Calculated properties

At the r2SCAN meta-GGA level, Ir6HfMg5 (space group Cmmm) shows an electron occupation of the 5d subshell per hafnium atom of 3.1, a normalized first moment of the occupied Hf 5d projected density of states about EF of -3.13 eV, an electron occupation of the 5d subshell per iridium atom of 8.4 and a normalized first moment of the occupied Ir 5d projected density of states about EF of -2.23 eV.